DFT results

Crystal  Symmetry  Method  Result
K5HCl4  Immm, #71  r2SCAN+rVV10  nearest-neighbour K–H distance 2.93 angstrom; nearest-neighbour K–Cl distance 3.06 angstrom
Ni9CuSn2  P4/mmm, #123  r²SCAN  nearest-neighbour Ni–Cu distance 2.46 angstrom; shortest Ni–Ni bond length 2.46 angstrom; nearest-neighbour Ni–Sn distance 2.58 angstrom
HfTa2Pd9  I4/mmm, #139  r²SCAN  nearest-neighbour Ta–Pd distance 2.76 angstrom; nearest-neighbour Hf–Pd distance 2.77 angstrom; shortest Pd–Pd bond length 2.77 angstrom
Mg3Ni6Si2  Im-3m, #229  r²SCAN  nearest-neighbour Ni–Si distance 2.28 angstrom; nearest-neighbour Mg–Ni distance 2.69 angstrom
LaCeTi2O6  Pmn21, #31  r2SCAN+U  nearest-neighbour Ti–O distance 2.03 angstrom; nearest-neighbour Ce–O distance 2.37 angstrom; nearest-neighbour La–O distance 2.40 angstrom
AgNpI6  C2/m, #12  r2SCAN+rVV10  nearest-neighbour Ag–I distance 2.84 angstrom; nearest-neighbour Np–I distance 2.93 angstrom
Ba2OBrF  P3m1, #156  r2SCAN+rVV10  nearest-neighbour Ba–O distance 2.44 angstrom; nearest-neighbour Ba–F distance 2.57 angstrom; nearest-neighbour Ba–Br distance 3.38 angstrom
V8Al4C3N  P-3m1, #164  r²SCAN  nearest-neighbour V–N distance 2.00 angstrom; nearest-neighbour V–C distance 2.01 angstrom; nearest-neighbour V–Al distance 2.72 angstrom
CdRh2S4  Fd-3m, #227  r²SCAN  nearest-neighbour Rh–S distance 2.38 angstrom; nearest-neighbour Cd–S distance 2.52 angstrom
MnIn3Cl5  I4/mcm, #140  r2SCAN+U+rVV10  nearest-neighbour Mn–Cl distance 2.37 angstrom; nearest-neighbour In–Cl distance 3.03 angstrom
PdPtSb  Pnma, #62  r²SCAN  nearest-neighbour Pd–Sb distance 2.67 angstrom; nearest-neighbour Pt–Sb distance 2.67 angstrom
antifluorite Rb2S  Fm-3m  r2SCAN+rVV10  nearest-neighbour Rb–S distance 3.34 angstrom
AlCrF5  Immm, #71  r2SCAN+U  nearest-neighbour Al–F distance 1.79 angstrom; nearest-neighbour Cr–F distance 1.95 angstrom
Ag3In(IO3)6  P-1  r²SCAN  nearest-neighbour I–O distance 1.80 angstrom; nearest-neighbour In–O distance 2.11 angstrom; nearest-neighbour Ag–O distance 2.32 angstrom
LaSnGe  Cmcm, #63  r²SCAN  shortest Ge–Ge bond length 2.56 angstrom; shortest Sn–Sn bond length 3.02 angstrom; nearest-neighbour La–Ge distance 3.17 angstrom
Bi2AsTe  R-3m, #166  r2SCAN+rVV10  nearest-neighbour Bi–As distance 2.99 angstrom; nearest-neighbour Bi–Te distance 3.22 angstrom